| formula | case | theory | remark | energy of the reaction end point, taking the isolated charge-neutral passivated site plus H2(g) as zero [eV] |
|---|---|---|---|---|
| a Ge dangling bond (backed by two Ge and one O) near the interface of HfO2 on Ge(001) | 0.4 Å into the Ge from interface 2, the lower (001) face of Ge against HfO2, total charge 0, reaction: Ge-H + H′2 → Ge-H′ + HH′ | RPBE | one path at one site in one model; an end point may not be fully relaxed; not checked against measurements | 0.92 |
| an O dangling bond (backed by one Si) near the interface of SiO2 on Si0.5Ge0.5(001) strained to Si | 5.3 Å into the amorphous SiO2 from interface 1, total charge 0, reaction: O-H + H′2 → O-H′ + HH′ | r2SCAN+rVV10 | one path at one site in one model; the products have a lower arrangement; the same calculation in HSE06 missed its lab check | -0.02 |